{"compound": "HfZrO4", "space_group": "Pc", "system": "La on Hf's site next to Si on Hf's site, polar orthorhombic phase, Hf and Zr in alternate (001) planes, charge 0, spin 1/2, about C1 symmetry, nucleus: Zr with 7 O at 2.06 to 2.33 Å, 2.17 Å from the atom with the most spin", "method": "HSE06", "remark": "a lower, rearranged state exists; the isotropic part is numerically unsure by about 3 MHz; the isotropic part lacks core polarization", "isotropic ⁹¹Zr hyperfine coupling a [MHz]": -0.07}